First-principles data

r2SCAN meta-GGA gives Si: silicon with 2 Si and 1 Sn added, structure 6eb761 an energy referenced to the starting point of -0.69 eV.
Our DFT code (LDA, charged gate) predicts that H|Ge4|H with 20×10¹² electrons per cm² has a Stark contribution to the band-gap shift of -25 meV, a gate voltage V$_g$ of 2.11 V and a capacitance-equivalent oxide thickness of 1.88 nm.
DFT (PBE) gives the (11$\bar{2}$0) AlB2-type ZrB$_2$ surface a γ$_{surf}$ of 3.48 J/m2.
r2SCAN meta-GGA gives LaCuSe$_2$ [P3m1] a calculated band gap of 1.61 eV.
r2SCAN meta-GGA predicts that WOs$_3$B$_4$ [P$\bar{6}$m2] has a volume per atom of 10.5 Å3/atom.
r2SCAN meta-GGA predicts that YNiTl [P$\bar{6}$2m] has a density of 9.57 g/cm3, a signed distance to the hull of all other phases (positive above) of 30 meV atom⁻¹, a cohesive energy of 3.99 eV/atom and a total density of states (TDOS) at E$_F$ of 0.91 per eV per atom.
RPBE predicts that Pt3Au/Os(0001) at −1.5% strain, 25 °C, 10000 Pa has a minimum site-exchange energy with the second layer of 1.69 eV, an activation barrier for the O + H reaction of 0.80 eV and an E$_{act}$ for OH + H of 0.32 eV.
PET-MAD predicts that Mg$_2$Ir$_5$B$_2$As [P4/mbm] (temperature: 1600) has a difference between the highest and lowest coefficients of linear thermal expansion along the lattice axes over 300–1600 K, from molecular dynamics with a universal machine-learning interatomic potential of 25.7 10⁻⁶/K.
PET-MAD, by classical dynamics at 300 K gives ZrPtGe [F$\bar{4}$3m] (temperature: 1200) a coefficient of linear thermal expansion (CLTE) at room temperature from MD simulations using a universal machine-learning potential of 9.1 10⁻⁶/K.
r2SCAN meta-GGA gives ZrNi$_4$In [F$\bar{4}$3m] a volume per atom of 13.5 Å3/atom.
r2SCAN meta-GGA predicts that ZrAs2O7 [P212121] has a volume per atom of 16.6 Å3/atom.
r2SCAN+D4 gives TiNI [R$\bar{3}$m] a density of 5.61 g/cm3, a signed distance to the hull of all other phases (positive above) of 121 meV atom⁻¹ and a total density of states (TDOS) at E$_F$ of 0.18 per eV per atom.
r2SCAN+rVV10 gives TlLaSe$_2$ [R$\bar{3}$m] a ΔH$_f$ of -1.65 eV/atom.
HSE (33% exact exchange) defect energies in mass action predicts that ZnTe, doped with 10^19.45 cm⁻³ P, grown at 1000 °C with anion share 0.31 has a log10 hole carrier concentration (cm-3) of 19.44 and a log10 of the compensating charge density in e/cm³ of 17.43.
evGW0 from r2SCAN predicts that Li$_2$SrO$_2$ [P$\bar{3}$m1] has an E$_g$^dir (evGW₀) of 6.52 eV.
r2SCAN+rVV10 gives the (100) PtPb$_2$ surface [I4/mcm] an E$_{vac}$ − E$_F$ of 3.74 eV.
r2SCAN+rVV10 gives Cs2TlAgCl6 [Fm-3m, no. 225] a net magnetization of 0.00 μB per atom.
r2SCAN meta-GGA gives DyRhSn [P$\bar{6}$2m] a ΔH$_f$ of -0.97 eV/atom.
VASP (PBEsol) predicts that WS2, doped with 10^19.5 cm⁻³ Nb, grown at 900 °C with anion share 0.8 has a log10 hole carrier concentration (cm-3) of 18.99, an acceptor level measured from the valence-band edge of 0.110 eV and a supersaturation in energy terms of -0.795 eV.
r2SCAN+rVV10 predicts that Zr2MoTc [Fm-3m] has a density of 8.75 g/cm3, a cohesive energy of 6.28 eV/atom and a total density of states (TDOS) at E$_F$ of 1.232 per eV per atom.
r2SCAN+rVV10 predicts that KBaSb [P63/mmc] has a density of 4.32 g/cm3, a signed distance to the hull of all other phases (positive above) of -62 meV atom⁻¹ and a cohesive energy of 3.01 eV/atom.
r2SCAN meta-GGA gives TlBiW2O8 [C2/c] a calculated band gap of 3.02 eV.
G0W0 with spin-orbit coupling gives antifluorite K2Se [Fm-3m] a calculated band gap of 4.00 eV.
r2SCAN meta-GGA gives Li3(SO4)F [P4/nmm] a volume per atom of 9.6 Å3/atom.